r2SCAN+rVV10//rev-vdW-DF2 gives the OH adlayer on the Al-terminated Ni2Al3(10-11) surface (lateral cell area: 1.21 nm²) (remark: not checked against measurements; the surface itself rearranges; at best metastable in rev-vdW-DF2) a mean formation energy per adsorbate (14.1 per nm², against H2O(g) and H2(g)) of -1.67 eV, a mean formation energy per adsorbate (14.9 per nm², against H2O(g) and H2(g)) of -1.63 eV, a mean formation energy per adsorbate (16.5 per nm², against H2O(g) and H2(g)) of -1.54 eV and a mean formation energy per adsorbate (17.4 per nm², against H2O(g) and H2(g)) of -1.46 eV.

HSE06 predicts that substitutional Si on an Ga site near the amorphous Al2O3/amorphous InGa3Zn2O8 interface (0.3 Å into the amorphous InGa3Zn2O8 from interface 1, at a site bonded to 4 O, Fermi level at the VBM of amorphous InGa3Zn2O8, against Si and α-Ga) (remark: one site in one model; a hybrid's energy for a metal is a doubtful reference; not checked against measurements) has a formation energy (charge +1) of -5.03 eV.

RPBE//rev-vdW-DF2 gives the reaction Si3H8* → SiH3SiH2* + SiH3* on Si-terminated IrSi(011) (axes b < a < c) precovered with 5.1 F per nm² (lateral cell area: 1.57 nm²) (remark: the surface itself rearranges; any barrier to entering the layer is left out; only an estimate, as no saddle converged; further bonds break past the saddle) an energy of the transition state relative to the gas-phase reactant of 0.84 eV.

r2SCAN on HSE06 geometries predicts that Si_{Ge}-N_{O} in rutile germanium dioxide (charge 0, spin 1/2, about C2v symmetry, nucleus: Ge with 6 O at 1.88 to 1.93 Å, 4.41 Å from the atom with the most spin) has a quadrupole coupling eQVzz/h of ⁷³Ge of 16.2 MHz and a net spin on the atom (in its Voronoi cell) of -0.001 electrons.

rev-vdW-DF2 predicts that the reaction Cu(hfac)2* → Cu(CF3C(O)CC(CF3)O)(hfac)* + H* on Al/Cu-terminated θ-CuAl2(101) (hfac: hexafluoroacetylacetonate) (remark: the surface itself rearranges; the barrier may be far too high, as the path may not begin at the reactant's lowest pose; it probably has a faster way to split) has a C-H distance in the transition state (breaking bond) of 1.59 Å, a magnitude of the transition state's imaginary frequency (rigid slab) of 1171 cm-1, a net Bader charge on the adsorbate in the transition state of -3.19 e and a zero-point correction to the forward barrier of -0.21 eV.

HSE06 ΔSCF on r2SCAN+rVV10 geometries predicts that a surface Zn atom (bonded to 4 O; 2.6 Å below the adsorbate-free surface's top heavy atom) beside reacted Zr(NEtMe)4 (turned into C12H33N4Zr (with H from the slab, on Ga and O)) on amorphous InGaZnO4 with 6.9 OH per nm² (coverage 0.43 per nm²) (remark: its lab check passed, but had no case like this; one small patch, and a learned potential made the glass; the surface is metastable, as it has a lower form; other products may be lower) has a core-level Zn 2p3/2 binding-energy shift (relative to the substrate's own line) of 0.27 eV.

DD-PBE0 on HSE06 geometries gives Hf on Al's site next to N on O's site in θ-Al2O3 (C2/m) (charge -1, spin 1/2, on the Al site with 6 O at a mean 1.93 Å and the O site with 4 Al at a mean 1.93 Å, about Cs symmetry, nucleus: O with 2 Al at 1.75 to 1.80 Å and 1 Hf at 2.04 Å, 2.04 Å from the atom with the most spin, mean of 2 alike) an isotropic ¹⁷O hyperfine coupling a of -35.5 MHz, an axial ¹⁷O hyperfine coupling b (A∥ = a + 2b) of -8.28 MHz, a quadrupole coupling eQVzz/h of ¹⁷O of -1.59 MHz and a net spin on the atom (in its Voronoi cell) of 0.078 electrons.

r2SCAN gives Zr_{Si}-S_{O} in α-quartz silica (P3221, No. 154) (lowest formation energy configuration for each q) (remark: depends on the cell's size; not checked against measurements) a lowest principal value of the elastic dipole (positive if it expands the crystal) (charge +2, Fermi level at the valence band top) of -11.2 eV, a middle principal value of the elastic dipole (positive if it expands the crystal) (charge +2, Fermi level at the valence band top) of 4.5 eV and a highest principal value of the elastic dipole (positive if it expands the crystal) (charge +2, Fermi level at the valence band top) of 19.6 eV.

r2SCAN with half a core hole predicts that an O atom (of a hydroxyl; neighbours In at 2.25 Å (which has 6 O), In at 2.25 Å (6 O), In at 2.63 Å (6 O); H at 0.972 Å; 0.97 Å from the defect) at interstitial H (charge +1; as a hydroxyl; nearest metals Ga at 2.5 Å, In at 2.5 Å, In at 2.6 Å, In at 2.6 Å and In at 3.1 Å) in a-InGaO (In:Ga = 3:1) (remark: such values missed their lab check; a learned potential made the glass) has a shift of the onset of the O K-edge absorption (relative to the same atom without the defect) of 2.36 eV and a shift of the centroid of the O K-edge absorption (relative to the same atom without the defect) of 1.58 eV.

r2SCAN+rVV10 gives one triplet O2 molecule in glassy HfO2 (at one cell's bottleneck, in a ring of 4 Hf and 4 O atoms, centred 1.64 Å from the nearest atom of the undisturbed glass, closest contact O to O 2.11 Å) (remark: a learned potential made the glass; bonds of the glass change; the search can miss sites where the gas takes an electron or reacts; for the intact gas, which may also react with the glass; the gas is partly an ion, which semilocal DFT favours; some of the gas's spin passes to the glass; a lower path may be missing) a length of the hop over the barrier of 2.5 Å, a largest net move of an atom of the glass in the hop over the barrier of 1.7 Å, a barrier of that single hop from its shallower side (at coarser settings) of 0.49 eV and a barrier of that single hop from its deeper side (at coarser settings) of 1.15 eV.

r2SCAN+rVV10 on rev-vdW-DF2 geometries predicts that an ordered monolayer of the carboxylic acid C19H38O2 (R-COOH → RCOO* + H*, R = octadecyl, H* on a surface anion) on ZrO2(001) (monoclinic, clean surface) (coverage 2.48 molecules nm⁻², 2 per surface cell) (remark: not checked against measurements; the surface may rebuild to a lower form; includes a rearrangement of the surface) has a reaction energy per molecule (from the uncoated surface and the gas, negative if favourable) of -4.04 eV.

rev-vdW-DF2 gives the reaction CoCp(CO)2* → Co(cyclo[CCHCHCHCH])(CO)2* + H* on Si-terminated CoSi2(111) precovered with 8.1 Cl per nm² (lateral cell area: 1.49 nm²) (remark: the surface itself rearranges; the layer rearranges into a higher form than its reference, and a lower one may exist) a C-H distance in the transition state (breaking bond) of 1.30 Å, a magnitude of the transition state's imaginary frequency (rigid slab) of 540 cm-1, a net Bader charge on the adsorbate in the transition state of -0.14 e and a zero-point correction to the forward barrier of -0.15 eV.

r2SCAN+rVV10 gives an NbOI2-type monolayer of TiOCl2 (in a form that is antipolar, with alternate rows of cells reversed, on the polar form's lattice) (remark: not checked against measurements) an energy relative to the polar form of -1.6 meV per 8-atom cell.

a mean-field microkinetic model on optB88-vdW//rev-vdW-DF2 (worse than guessing on published processes) gives thermal ALD of Rh on Rh(211) from Rh(hfac)(CO)2, then O3, then H2 (doses: 10 Pa for 2 s then 100 Pa for 10 s then 100 Pa for 10 s, with 5 s purges, hfac: hexafluoroacetylacetonate) (remark: this model missed its lab check; every site acts as a step edge in the model; the precursor already loosens a ligand as it lands; the model has no sink for the precursor's carbon, so any that stays limits growth; no sign that the precursor is stable; saturation is unsure, as dense layers rebuild the surface) a highest temperature of the ALD window (scanned from 50 to 400 °C) of 400 °C.

rev-vdW-DF2 predicts that the reaction Hf(MeCp)2N* + H* → Hf(MeCp)N* + MeCpH* on Hf/N-terminated HfN(100) (MeCpH: 1-methylcyclopentadiene) (remark: the saddle is only one stage's, and another may be higher; the barrier may be far too high, as the path may not begin at the reactant's lowest pose; DFT didn't follow the whole path) has a Hf-C distance in the transition state (breaking bond) of 3.26 Å, a C-H distance in the transition state (forming bond) of 1.10 Å, a magnitude of the transition state's imaginary frequency (rigid slab) of 103 cm-1, a net Bader charge on the adsorbate in the transition state of -1.76 e and a zero-point correction to the forward barrier of 0.11 eV.

r2SCAN+rVV10 predicts that NbOI2-type NbOCl2 monolayer, uncharged 180° domain wall (at +4% strain along the metal-oxygen chain axis with the other axis held, started between two pairs of chains, two walls per 4 cells) (remark: not checked against measurements; the wall may be at a saddle, and functionals differ widely) has a wall energy (negative if stripes are preferred) of 0.05 meV/Å, a wall width (from the steepest gradient between rows) of 3.7 Å and a peak polar displacement between the walls as a share of the uniform layer's of 1.

r2SCAN gives an In atom (neighbours O at 2.00, 2.07, 2.16, 2.18 and 2.46 Å; nearest metal Ga at 3.09 Å; 5.09 Å from the defect) at an O vacancy holding one H (charge 0; as H on metal; the missing O was bonded to 2 In and 1 Ga; nearest metals Ga at 2.0 Å, In at 2.1 Å, In at 2.2 Å, In at 3.2 Å and Zn at 3.3 Å) in amorphous multicomponent oxide with In, Ga and Zn cations in a mole ratio of 1:2:1 (remark: not checked against measurements; a learned potential made the glass; it may ionize in a larger cell; this method's Ga and In couplings were 30 to 70% too small in two measured radicals; the isotropic part lacks core polarization; this form is never the stable one in HSE06) an isotropic ¹¹⁵In hyperfine coupling of 139 MHz, a principal ¹¹⁵In hyperfine value (smallest in size) of 136 MHz, a principal ¹¹⁵In hyperfine value (middle in size) of 137 MHz and a principal ¹¹⁵In hyperfine value (largest in size) of 143 MHz.

binary-encounter-Bethe (BEB) theory on G0W0 levels//ωB97X-D3(BJ) gives gaseous Si(O)MeCl (name: chloro(methyl)oxosilicon) (remark: this method missed its lab check) a peak total electron-impact ionization cross section of 10.7 Å².

r2SCAN predicts that GaAs (F-43m) with Ti replacing 3.12% of the Ga atoms (6.9×10²⁰ cm⁻³) (non-SOC calculation, ordered array of charge-neutral dopants, undoped r2SCAN cell parameters, dopant point group -42m) (remark: not checked against measurements; another form is close in energy, and other methods may prefer it; other states lie between the host-like edges) has a computed gap between the doped cell's filled and empty bands (at the sampled k-points) of 0.424 eV.

r2SCAN ΔSCF predicts that an In atom (neighbours O at 2.05, 2.08, 2.10, 2.12 and 2.17 Å; nearest metal Zn at 3.13 Å; 2.7 Å from the defect) at an O vacancy (charge +2; the missing O was bonded to 4 In; nearest metals In at 2.3 Å, In at 2.7 Å, In at 2.7 Å, In at 2.8 Å and In at 3.4 Å) in a-InZnO (In:Zn = 5:1) (remark: not checked against measurements; a learned potential made the glass; without the cell's charged background, about 0.2 eV higher per unit of positive charge) has a core-level In 3d binding-energy shift (relative to its element's mean in the defect-free film) of -0.06 eV.

optB88-vdW on rev-vdW-DF2 geometries predicts that an ordered monolayer of the carboxylic acid C12H25NO2 (R-COOH → RCOO* + H*, R = 11-aminoundecyl, H* on a surface anion) on bare (10-10) surface of AlN (coverage 4.32 molecules nm⁻², 2 per surface cell) (remark: this kind of calculation missed its lab check; such changes were mostly too negative) has a change in work function on coating (the step in the vacuum level, with no band bending) of -0.94 eV.

ωB97M-V/SMD//B3LYP-D4 gives the second intermediate in the aqueous cleavage of the Si-O bond of Si(OSiH3)3-OH (a cluster model of SiO2) by water (helped by F⁻) (3 further explicit waters, etchant at 1 mol/L, associative path; at this point: adduct) a Si-O Wiberg bond order (bond to the leaving group) of 0.33, an intrinsic atomic orbital charge on the central Si of 1.86 e and an intrinsic atomic orbital charge on the leaving O of -0.72 e.

optB86b-vdW on r2SCAN geometries gives Li on Pd's site in Pd2Si (P-62m) (the lowest of the inequivalent sites, rich limits set by the pure elements or spontaneous vacancies, ignoring other compounds) (remark: not checked against measurements) a solution energy (Pd-rich, Li from bulk Li) of -0.01 eV and a solution energy (Si-rich, Li from bulk Li) of -1.02 eV.

RPBE gives an adsorbed aluminum cluster of 6 atoms on clean TiC(100) (minimum-energy configuration found, non-reacted with the surface) (remark: the same calculation in r2SCAN+rVV10 missed its lab check; a much lower form may have been missed) a binding energy per atom against isolated adatoms (positive if bound) of 0.88 eV, an energy per atom relative to the bulk metal of 0.01 eV, a binding energy per atom against free atoms (positive if bound) of 3.15 eV, an energy to split into adsorbed clusters of 4 and 2 atoms of 1.85 eV and an energy to split into adsorbed clusters of 3 and 3 atoms of 2.84 eV.

RPBE on rescaled r2SCAN geometries gives a freestanding 1.08-nm-thick (0001)-oriented thin film of hexagonal Os (osmium) (P63/mmc, No. 194) (slab of 5 atomic layers, ordered O adlayer (7.7 atoms/nm²) on the top surface, 300 K, transport along [1-100]) (remark: not checked against measurements) a ballistic conductance per width of 16.5 G₀/nm, a ballistic conductance per cross-sectional area of 1.18 ×10¹⁵ S/m², a ratio to the bulk's ballistic conductance per area of 1.05, a ratio to the bulk's conductivity (at the same constant relaxation time) of 0.745 and a ratio to the clean film's ballistic conductance (along the same crystal direction) of 0.763.

RPBE gives Cr migration by the vacancy mechanism in Nb (Im-3m) (path: the lowest for long-range travel, on Nb's site, paired with a vacancy of Nb) (remark: an unconfirmed saddle; the same calculation in PBEsol missed its lab check) a lowest principal value of the saddle's elastic dipole less the ground state's orientation average (positive if it expands the crystal) of -0.1 eV, a middle principal value of the saddle's elastic dipole less the ground state's orientation average (positive if it expands the crystal) of 6.5 eV and a highest principal value of the saddle's elastic dipole less the ground state's orientation average (positive if it expands the crystal) of 6.5 eV.

r2SCAN+rVV10 predicts that one NH3 molecule in amorphous GeS2 (at one cell's bottleneck, centred 2.23 Å from the nearest atom of the undisturbed glass, closest contact N to Ge 2.23 Å) (remark: not checked against measurements; a learned potential made the glass; a lower path may be missing) has a barrier to permeation (highest point of the easiest path through the glass, relative to the free gas) of -0.06 eV, a barrier to diffusion (highest point of the easiest path through the glass, relative to the lowest site) of 1.04 eV and a zero-point correction to the barrier to permeation of 0.09 eV.

r2SCAN+rVV10 gives a free-standing (110) film of 6 cation layers cut from rutile (P42/mnm) SnO2 (2×1 cell, bare, doped with 1 Ge for Sn per 43 Å² cell, dopants in the middle layers) (remark: not checked against measurements; the k-mesh can miss a band edge) an ionisation energy (face with the higher vacuum level) of 7.82 eV, an ionisation energy (face with the lower vacuum level) of 7.74 eV, an electron affinity (face with the higher vacuum level) of 6.49 eV, an electron affinity (face with the lower vacuum level) of 6.42 eV and a computed band gap (counting any surface states) of 1.33 eV.

ωB97M-V//ωB97X-D3(BJ) predicts that the gas-phase ion-pair formation e⁻ + Sc(NMe2)2(OH) → Sc(NMe2)(OH)⁺ + NMe2⁻ + e⁻ (remark: not checked against measurements) has a thermochemical threshold energy at 0 K of 8.78 eV.

r2SCAN+rVV10 gives the etch step (*Ge)2(*SiF)SiF + F(g) → Si-F-Si, with the radical bridging the two atoms whose bond has parted (F• breaking the Si-Si dimer bond; Ge in place of two of the site's Si neighbours) on Si(100)(2×1)-F, one F atop each dimer atom (A = 1.18 nm² per surface cell) (remark: its electronic state is in doubt) a zero-point correction to the reaction energy (from the separated reactants to the product) of 0.06 eV.

PBEsol gives cleavage through a sheet of La on Co sites in the (0001) plane of Co (P63/mmc) (4.78 La per nm² or 1 per 4 primitive cells of the plane, neutral cell, cut between atomic planes 1.98 Å apart, with La on the relaxed surface after cleaving) a Bader charge of La of 1.06 e, a shortest La-Co distance of 2.778 Å, a height of La above the outermost host atom of 1.30 Å and a magnetic moment of La of 0.16 μB.

PBEsol on r2SCAN geometries gives an extra Ge atom in amorphous Zr2Al2O7 (charge +4, Fermi level at mid-gap, mean over cells' lowest sites) (remark: not checked against measurements; a learned potential made the glass) a solution energy (against bulk Ge) of 1.34 eV and a solution energy (against a free Ge atom) of -2.81 eV.